Calculated properties

the reaction BF* → B* + F* on Mo(110) by harmonic transition-state theory on r²SCAN+rVV10//rev-vdW-DF2 (remark: the same calculation in rev-vdW-DF2 missed its lab check on barriers) -> base-10 logarithm of the forward reaction rate constant in s⁻¹ at 200 °C -3.1, base-10 logarithm of the forward reaction rate constant in s⁻¹ at 300 °C -0.3, base-10 logarithm of the forward reaction rate constant in s⁻¹ at 400 °C 1.6, log10 of the site-normalized backward rate constant in s⁻¹ at unit coverages, 300 °C 1.7
bare cobalt(0001), reaction [C4H9S]* + Ru(tmm)(CO)3 → [C4H9S]Ru(tmm)(CO)2* + CO (Ru(tmm)(CO)3 = tricarbonyl(trimethylenemethane)ruthenium) at a full inhibitor layer of butanethiol (bound by BuSH → C4H9S* + ½ H2; 6.1 per nm²), 1.47 nm² cell by r²SCAN+rVV10 (remark: not checked against measurements; from a constrained structure, not a true saddle) -> E_TS relative to the separated reactants 7.06 eV, energy barrier with respect to the adsorbed state 7.37 eV
F-43m phase of GaAs with Al-for-Ga substitution at 6.25% of the Ga positions (doping level 1.4×10²¹ cm⁻³), periodic array of neutral dopants, at the undoped r2SCAN lattice, no spin-orbit coupling by LAK on r²SCAN geometries (remark: not checked against measurements) -> L-valley offset from the conduction band edge in the undoped material 0.276 eV, change with doping in the height of the L valley above the conduction band edge -0.032 eV
AlMe2(OiPr) adsorbed on bare TiN(100), coverage 0.86 per nm², intact by vdW-DF2 -> shortest O_ads–Ti_surf bond distance 2.14 Å
gas-phase dissociative ionization e⁻ + LaCl2(OMe) → LaCl2 + OCH3⁺ (rearranged) + 2 e⁻ by B2GP-PLYP-D3(BJ)//ωB97X-D3(BJ) (remark: not checked against measurements) -> thermochemical onset at 0 K 12.13 eV
GaN(0001) covered by 3/4 ML OH + 1/4 ML H2O at Ga atop sites, band of the O-H stretch of hydrogen-bonded OH bonded to Ga (one mode per cell), 1.0 nm² cell by DFT (PBEsol) (remark: the slab has an unscreened polarization field) -> harmonic frequency 3473 cm-1
monoclinic Ga2O3, V(Ga)-Si(Ga) pair, charge -1, spin 1/2, on the Ga site with 4 O at a mean 1.84 Å and the Ga site with 4 O at a mean 1.84 Å, about Cs symmetry, nucleus: Ga with 4 O at 1.83 to 1.87 Å, 4.14 Å from the atom with the most spin, mean of 2 alike by hybrid DFT (HSE06) (remark: this charge is never the stable one; the isotropic part lacks core polarization) -> gallium-69 hyperfine parameter along the principal axis of weakest coupling -4.07 MHz, intermediate-magnitude principal value of the ⁶⁹Ga hyperfine tensor -5.99 MHz, principal value of A(⁶⁹Ga) with the greatest magnitude -6.55 MHz
one He atom on free-standing monolayer 1H-MoS2 with one Mo vacancy, in its well within the opening by r²SCAN+rVV10 -> vertical distance from the central plane of the sheet 0.00 Å, in-plane radial distance r from the defect center 0.00 Å, net Bader charge of helium -0.07 e, minimum He(guest)–S(sheet) distance 2.54 Å, enlargement of the opening, measured as the mean in-plane movement of the guest's nearest neighbours away from it 0.05 Å, maximum displacement d_max of any atom in the sheet 0.08 Å
gaseous GeH2(OMe)2, name: dimethoxygermane by ωB97M-V//ωB97X-D3(BJ) (remark: not checked against measurements) -> vertical IP 10.25 eV, AIE 9.47 eV
wurtzite AlN, V(N)-V(Al) pair, charge -1, spin 1/2, about Cs symmetry, nucleus: Al with 4 N at 1.87 to 1.93 Å, 5.05 Å from the atom with the most spin, mean of 2 alike by PBEsol on HSE06 geometries -> quadrupole coupling constant C_Q(²⁷Al) 5.06 MHz, integrated spin magnetization in the atom's Voronoi volume 0.004 electrons
tetragonal P42/nmc Hf0.5Zr0.5O2 with Al substituting 6.25% of the cation sites and charge-compensating vacancies on 1.56% of the O sites, clamped to the polar phase's (001) plane at -3% biaxial strain, in its own lowest orientation, one quasi-random Hf15Zr15Al2O63 cell by HSE06 on r²SCAN+rVV10 geometries (remark: not checked against measurements; the tetragonal cell is distorted, and is tetragonal only on average) -> computed electronic band gap (counting any defect levels) 5.6 eV
bare ruthenium(0001), reaction Ru(EtCp)2 → C14H17Ru* + H* (by C-H scission; Ru(EtCp)2 = bis(ethylcyclopentadienyl)ruthenium) at a full inhibitor layer of iodoethane (bound by EtI → C2H4* + I* + ½ H2; 2.5 per nm²), 1.57 nm² cell by r²SCAN+rVV10 (remark: the inhibitors move aside, over an unknown barrier) -> Bader atomic charge of the Ru atom taking part in the reaction, at the transition state 0.12 e, Bader atomic charge of the C atom taking part in the reaction, at the transition state -0.25 e, Bader atomic charge of the H atom taking part in the reaction, at the transition state -0.03 e
gaseous S(OMe)2, name: dimethoxosulfur by ωB97X-D3(BJ) -> center-to-ligand S-O separation 1.629 Å, O–S–O angle 103 deg
gas-phase dissociative ionization e⁻ + SiMe3(dmae) → SiMe3 + dmae⁺ (rearranged) + 2 e⁻, dmae: 2-dimethylaminoethoxo by r²SCAN-D4//ωB97X-D3(BJ) (remark: not checked against measurements) -> thermochemical onset at 0 K 9.73 eV
Al(CH3)ClI(ads) → Al(CH3)I(ads) + Cl(ads) on Al-terminated θ-phase CuAl2(001) by harmonic transition-state theory on optB88-vdW//rev-vdW-DF2 (remark: the same calculation in rev-vdW-DF2 missed its lab check on barriers) -> base-10 logarithm of the forward reaction rate constant in s⁻¹ at 200 °C 9.3, base-10 logarithm of the forward reaction rate constant in s⁻¹ at 300 °C 10.0, base-10 logarithm of the forward reaction rate constant in s⁻¹ at 400 °C 10.5, log10 of the site-normalized backward rate constant in s⁻¹ at unit coverages, 300 °C 10.1, log10 γ at 300 °C, γ = reaction probability per gas-surface collision 0.0
CCHC* dissociation into CHC* and C* on Rh(111) with 13.9 preadsorbed O atoms per nm², 1.01 nm² cell by harmonic transition-state theory on optB88-vdW//rev-vdW-DF2 (remark: the same calculation in rev-vdW-DF2 missed its lab check on clean surfaces' barriers; the surface itself rearranges; the layer rearranges into a higher form than its reference, and a lower one may exist; an adsorbed state may be short-lived; the saddle has no imaginary mode on a rigid slab; the barrier may be too low, as DFT didn't follow the whole path) -> base-10 logarithm of the forward reaction rate constant in s⁻¹ at 200 °C -7.6, base-10 logarithm of the forward reaction rate constant in s⁻¹ at 300 °C -3.8, base-10 logarithm of the forward reaction rate constant in s⁻¹ at 400 °C -1.2